ordered Hg0.5Zn0.5Br2 (space group R-3m, No. 166) by r2SCAN+rVV10 => mean atomic volume 27.1 Å³ per atom
FeCo4Ni2CuB4 (space group Pm, No. 6), double counting: fixed, bands: r2scan, kelvin: 600 by r2SCAN+DMFT at 600 K with a fixed double counting, paramagnetic, with an assumed rate for phonons => ρ(T = 600 K) calculated within DMFT 100 μΩ·cm
Tl2InGaTe4 (space group I-42m, No. 121), temperature: 300 by r2SCAN+rVV10 => c-axis lattice thermal conductivity at 300 K from the Boltzmann transport equation with r2SCAN 0.86 W/(m·K)
Ba5P4 (space group Cmce, No. 64) by r2SCAN+rVV10 => shear modulus 20 GPa, elastic modulus 51 GPa